adsorbed Nb(CH3)3Cl2 on Si-terminated NbSi2(10-12) | rev-vdW-DF2 | shortest bond from adsorbate Nb to surface Si 2.53 Å | shortest bond from adsorbate Nb to surface Nb 3.23 Å | shortest bond from adsorbate C to surface Si 1.96 Å | shortest bond from adsorbate C to surface Nb 2.58 Å | shortest bond from adsorbate H to surface Nb 2.09 Å | shortest bond from adsorbate Cl to surface Nb 2.55 Å